[LC-ωPBE] three-coordinate Ge site (all three neighbors Si) close to the interface in SiO2-covered unstrained Si0.75Ge0.25(001), 0.5 Å into the Si0.75Ge0.25 from interface 2, total charge 0, reaction: Ge• + H2O → Ge-OH + H (remark: one path at one site in one model; the released atom ends up bonded, not free; an end point may not be fully relaxed; the path dips below its start; the reactants have a lower arrangement; not checked against measurements): E_IS relative to neutral DB + H2O(g) = 0.22 eV
[r2SCAN+rVV10] dangling bond of C3≡Si• type near the SiO2/4H-SiC(1-100) interface, 0.2 Å into the 4H-SiC from interface 1, total charge 0, reaction: Si• + H2O → Si-OH + H (remark: one path at one site in one model; not checked against measurements): E_IS relative to neutral DB + H2O(g) = -0.58 eV, apparent activation energy relative to the separated neutral dangling bond and gas-phase H2O = 0.44 eV